Formula, Symmetry, Method, Result
Pd2InBi2 intermetallic, P4/mmm, DFT (r2SCAN), formation energy -0.3 eV atom⁻¹
AuTeCl7, P-1, r2SCAN+D4, total magnetic moment per atom 0.0 μB/atom
Sr2FeO3Br, I4mm, r2SCAN+U+rVV10, total magnetic moment per atom 0.0 μB/atom
NiSO4, Cmcm, DFT (PBE), total magnetic moment per atom 0.0 μB/atom
Zn2AlSi2N5, P21, DFT (PBE), formation energy -0.9 eV atom⁻¹
Li2FeCl4, Imma, r2SCAN+U, mean atomic volume 20 Å3/atom
lithium rhodium fluoride (LiRhF6), R-3, DFT (r2SCAN), ρ_calc 3.87 g cm⁻³; energy above the convex hull of competing phases -27 meV atom⁻¹; cohesion energy 3.55 eV atom⁻¹
Pd5In4 intermetallic, P4/m, DFT (r2SCAN), formation energy -0.5 eV atom⁻¹